Within r2SCAN+rVV10 with HSE06 band edges, a Ge2ON2 (100) (Cmc21)/BaZnF4 (110) (Cmc21) stack is found to have a VBO (Ge2ON2 relative to BaZnF4) of 0.970 eV and a CBO (Ge2ON2 relative to BaZnF4) of -1.74 eV.
a MgBe2N2 (0001) (P-3m1)/WSe2 (0001) (P63/mmc) stack was studied in r2SCAN+rVV10 with HSE06 band edges, where its VBO (MgBe2N2 relative to WSe2) equals 0.159 eV and its CBO (MgBe2N2 relative to WSe2) equals 4.17 eV.
Within r2SCAN+rVV10 with HSE06 band edges, a ZnSe2 (110) (Pa-3)/HfO2 (110) (Fm-3m) stack is found to have a VBO (ZnSe2 relative to HfO2) of 2.79 eV and a CBO (ZnSe2 relative to HfO2) of -0.985 eV.
a SnTe (100) (Fm-3m)/KAs (001) (P212121) stack was studied in r2SCAN+rVV10 with HSE06 band edges, where its VBO (SnTe relative to KAs) equals 0.518 eV and its CBO (SnTe relative to KAs) equals -0.573 eV.
Pnma SrHfO3(001) on I-42d CuInSe2(110) was studied in r2SCAN+rVV10 with HSE06 band edges, where its VBO (SrHfO3 relative to CuInSe2) equals -2.68 eV and its CBO (SrHfO3 relative to CuInSe2) equals 2.32 eV.
a LaSeF (10-12) (P63/mmc)/AgGaSe2 (110) (I-42d) stack was studied in r2SCAN+rVV10 with HSE06 band edges, where its VBO (LaSeF relative to AgGaSe2) equals -0.715 eV and its CBO (LaSeF relative to AgGaSe2) equals 0.345 eV.
Within r2SCAN+rVV10 with HSE06 band edges, a BaMg2P2 (0001) (P-3m1)/MoS2 (0001) (P63/mmc) stack is found to have a VBO (BaMg2P2 relative to MoS2) of 0.938 eV and a CBO (BaMg2P2 relative to MoS2) of 1.25 eV.
Within r2SCAN+rVV10 with HSE06 band edges, a MoO3 (100) (Pnma)/Bi2Te2Se (0001) (R-3m) stack is found to have a VBO (MoO3 relative to Bi2Te2Se) of -2.40 eV and a CBO (MoO3 relative to Bi2Te2Se) of 0.505 eV.